First-principles data

Within r2SCAN-D4//ωB97X-D3(BJ), the gas-phase dissociative electron attachment e⁻ + InMe3(OH2) → InMe2(OH2) + CH3⁻ (remark: not checked against measurements) is found to have a 0 K thermochemical limit for the reaction of 2.64 eV.

dissociative electron attachment to gas-phase TaF3Cl2 yielding F⁻ and TaF2Cl2 was studied in B2GP-PLYP-D3(BJ)//ωB97X-D3(BJ) (remark: not checked against measurements), where its 0 K thermochemical limit for the reaction equals 2.40 eV.

the gas-phase dissociative ionization e⁻ + CuCp(py) → Cu(py)⁺ + Cp + 2 e⁻ (py: pyridine) was studied in B2GP-PLYP-D3(BJ)//ωB97X-D3(BJ) (remark: not checked against measurements), where its 0 K thermochemical limit for the reaction equals 8.82 eV.

Within B2GP-PLYP-D3(BJ)//ωB97X-D3(BJ), the gas-phase dissociative electron attachment e⁻ + PH(NHMe)2 → P(NHMe)2⁻ + H (remark: not checked against measurements) is found to have a 0 K thermochemical limit for the reaction of 2.75 eV.

the gas-phase ion-pair formation e⁻ + Ti(NMe2)(OH) → Ti(OH)⁺ + NMe2⁻ + e⁻ was studied in CCSD(T)//ωB97X-D3(BJ) (remark: not checked against measurements), where its 0 K thermochemical limit for the reaction equals 9.86 eV.

the gas-phase ion-pair formation e⁻ + OiPr → iPr⁺ + O⁻ + e⁻ (parent molecule: isopropoxyl radical) was studied in B2GP-PLYP-D3(BJ)//ωB97X-D3(BJ) (remark: not checked against measurements), where its 0 K thermochemical limit for the reaction equals 9.75 eV.

the electron-induced heterolytic cleavage SnCl2I2 → SnCl2I⁺ + I⁻ in the gas phase was studied in ωB97M-V//ωB97X-D3(BJ) (remark: not checked against measurements), where its 0 K thermochemical limit for the reaction equals 7.65 eV.

the gas-phase dissociative ionization e⁻ + GaBr3(SMe2) → GaBr3⁺ + Me2S + 2 e⁻ was studied in ωB97M-V//ωB97X-D3(BJ) (remark: not checked against measurements), where its 0 K thermochemical limit for the reaction equals 11.48 eV.

Within ωB97M-V//ωB97X-D3(BJ), the gas-phase dissociative ionization e⁻ + InMe(O2CH) → InMe + O2CH⁺ (rearranged) + 2 e⁻ (remark: not checked against measurements) is found to have a 0 K thermochemical limit for the reaction of 10.48 eV.

Within ωB97M-V//ωB97X-D3(BJ), the gas-phase ion-pair formation e⁻ + GaH(NMe2)2 → GaH(NMe2)⁺ + NMe2⁻ + e⁻ (remark: not checked against measurements) is found to have a 0 K thermochemical limit for the reaction of 9.25 eV.

the gas-phase DEA channel ZrCl4(CO) + e⁻ → ZrCl4⁻ + CO was studied in B2GP-PLYP-D3(BJ)//ωB97X-D3(BJ) (remark: not checked against measurements), where its 0 K thermochemical limit for the reaction equals -1.24 eV.

the gas-phase electron-impact dissociative ionization ReO3H + e⁻ → H⁺ + ReO3 + 2e⁻ was studied in CCSD(T)//ωB97X-D3(BJ) (remark: not checked against measurements; some of this molecule's thresholds have a large triples correction), where its 0 K thermochemical limit for the reaction equals 17.07 eV.

the gas-phase ion-pair formation e⁻ + BFI2 → BFI⁺ + I⁻ + e⁻ was studied in CCSD(T)//ωB97X-D3(BJ) (remark: not checked against measurements), where its 0 K thermochemical limit for the reaction equals 7.78 eV.

the gas-phase electron-impact dissociative ionization BHBr2 + e⁻ → H⁺ + BBr2 + 2e⁻ was studied in r2SCAN-D4//ωB97X-D3(BJ) (remark: not checked against measurements), where its 0 K thermochemical limit for the reaction equals 17.76 eV.

Within r2SCAN-D4//ωB97X-D3(BJ), the gas-phase dissociative ionization e⁻ + MoCl5(NHtBu) → MoCl5 + NHtBu⁺ (rearranged) + 2 e⁻ (remark: not checked against measurements; the neutral has a lower form) is found to have a 0 K thermochemical limit for the reaction of 6.53 eV.

the gas-phase electron-impact dissociative ionization SiCl(SH) + e⁻ → Cl⁺ + Si(SH) + 2e⁻ was studied in ωB97M-V//ωB97X-D3(BJ) (remark: not checked against measurements), where its 0 K thermochemical limit for the reaction equals 17.42 eV.

the gas-phase ion-pair formation e⁻ + CoCp(CO)(PH3) → CoCp(PH3)⁻ + CO⁺ + e⁻ was studied in PBE0-D3(BJ)//ωB97X-D3(BJ) (remark: not checked against measurements; the double hybrid and the other functionals disagree), where its 0 K thermochemical limit for the reaction equals 15.29 eV.

Within CCSD(T)//ωB97X-D3(BJ), the gas-phase dissociative ionization e⁻ + SiCl3(NMe2) → SiCl3⁺ + NMe2 + 2 e⁻ (remark: not checked against measurements) is found to have a 0 K thermochemical limit for the reaction of 12.08 eV.

Within ωB97M-V//ωB97X-D3(BJ), the gas-phase dissociative electron attachment e⁻ + CdCl → Cd + Cl⁻ (remark: not checked against measurements) is found to have a 0 K thermochemical limit for the reaction of -1.59 eV.

Within B2GP-PLYP-D3(BJ)//ωB97X-D3(BJ), the gas-phase dissociative ionization e⁻ + InHI → InI⁺ + H + 2 e⁻ (remark: not checked against measurements) is found to have a 0 K thermochemical limit for the reaction of 9.46 eV.

Within r2SCAN-D4//ωB97X-D3(BJ), the gas-phase dissociative electron attachment e⁻ + Ru(allyl)(cod) → Ru(allyl)⁻ + cod (cod: 1,5-cyclooctadiene) (remark: not checked against measurements; a ground state's spin is unsure; lacks the spin-orbit correction) is found to have a 0 K thermochemical limit for the reaction of 2.90 eV.

Within r2SCAN-D4//ωB97X-D3(BJ), the dissociative ionization channel e⁻ + SnH2(CF3)(g) → SnH2⁺(g, loosely bound fragments) + CF3(g) + 2 e⁻ (remark: not checked against measurements) is found to have a 0 K thermochemical limit for the reaction of 9.46 eV.

Within B2GP-PLYP-D3(BJ)//ωB97X-D3(BJ), the gas-phase dissociative ionization e⁻ + SiF2(SMe) → SiF2 + SMe⁺ + 2 e⁻ (remark: not checked against measurements) is found to have a 0 K thermochemical limit for the reaction of 10.79 eV.

dissociative electron attachment to gas-phase GaHFCl yielding H⁻ and GaFCl was studied in ωB97M-V//ωB97X-D3(BJ) (remark: not checked against measurements), where its 0 K thermochemical limit for the reaction equals 2.56 eV.

Within B2GP-PLYP-D3(BJ)//ωB97X-D3(BJ), the gas-phase ion-pair formation e⁻ + TiF4(NCMe) → TiF3(NCMe)⁺ + F⁻ + e⁻ (NCMe: acetonitrile) (remark: not checked against measurements) is found to have a 0 K thermochemical limit for the reaction of 8.84 eV.

Within B2GP-PLYP-D3(BJ)//ωB97X-D3(BJ), the gas-phase dissociative ionization e⁻ + Ge(iPr)Cl3 → Ge(iPr)Cl2⁺ + Cl + 2 e⁻ (remark: not checked against measurements) is found to have a 0 K thermochemical limit for the reaction of 11.41 eV.

Within B2GP-PLYP-D3(BJ)//ωB97X-D3(BJ), the dissociative attachment of a free electron to CHF2CF2 (gas phase, products C2F4⁻ and H) (parent molecule: 1,1,2,2-tetrafluoroethyl radical) (remark: not checked against measurements) is found to have a 0 K thermochemical limit for the reaction of 2.18 eV.

the gas-phase dissociative ionization e⁻ + SnMe3(dmae) → SnMe2(dmae)⁺ + CH3 + 2 e⁻ (dmae: 2-dimethylaminoethoxo) was studied in B2GP-PLYP-D3(BJ)//ωB97X-D3(BJ) (remark: not checked against measurements), where its 0 K thermochemical limit for the reaction equals 7.60 eV.

the gas-phase reaction e + Nb(OH)2 → OH⁺ + Nb(OH) + 2e was studied in B2GP-PLYP-D3(BJ)//ωB97X-D3(BJ) (remark: not checked against measurements), where its 0 K thermochemical limit for the reaction equals 18.60 eV.

Within CCSD(T)//ωB97X-D3(BJ), dissociative ionization of gas-phase SbF4 by electron impact to give SbF3⁺ + F + 2e⁻ (remark: not checked against measurements) is found to have a 0 K thermochemical limit for the reaction of 13.64 eV.

the gas-phase ion-pair formation e⁻ + ZnMe(OH) → Zn(OH)⁻ + CH3⁺ + e⁻ was studied in B2GP-PLYP-D3(BJ)//ωB97X-D3(BJ) (remark: not checked against measurements), where its 0 K thermochemical limit for the reaction equals 11.43 eV.

Within ωB97M-V//ωB97X-D3(BJ), dissociative electron attachment to gas-phase VOBr yielding O⁻ and VBr (remark: not checked against measurements; unsure, as CCSD(T) disagrees) is found to have a 0 K thermochemical limit for the reaction of 4.82 eV.